First-principles data

Formula & Symmetry & Theory & Average of the 4 shortest interatomic distances from the In site [Å] \\
\hline
YGaInN3 & Cm & PBEsol & 2.137 \\
InGa$_4$P$_3$As$_2$ & Cm, No. 8 & PBEsol & 2.544 \\
InGa$_2$BN$_4$ & Pm, No. 6 & PBEsol & 2.092 \\
InScO$_3$ & C2/m, No. 12 & PBE & 2.133 \\
In4As3Sb & Cm & PBEsol & 2.686 \\
Al$_3$InN$_4$ & Cm, No. 8 & r²SCAN & 2.099 \\
Al$_3$InO$_6$ & Cm, No. 8 & PBE & 2.011 \\
ScInS2Se & P2/m & PBEsol & 2.531 \\